Calculated properties

[r²SCAN+U] Ag₃FeSc₃RhO₉ [P3m1]: E_f = -2.20 eV/atom
[r²SCAN+U] NiOsF₆ [R3̄]: D_calc = 6.13 g/cm^3
[r²SCAN+U] MnTcI₂Cl₄ [C2]: E_f = -0.99 eV/atom
[r2SCAN] Rb₄OI₂ [I4/mmm]: calculated energy band gap = 1.28 eV
[r²SCAN+rVV10] CaCd₂MnTe₄ [Pmn2₁]: net magnetization = 0.00 μ_B/atom
[optB86b-vdW] Au₄P₂S₆ [P1]: volume = 21.7 Å^3/atom
[r²SCAN+U+rVV10] MnSbF₈ [C2/c]: volume = 12.8 Å^3/atom
[r²SCAN+rVV10] K₂CrCl₄ [P2₁/c]: D_calc = 2.40 g/cm^3, energy relative to the most stable decomposition products = 15 meV/atom, cohesion energy = 3.49 eV/atom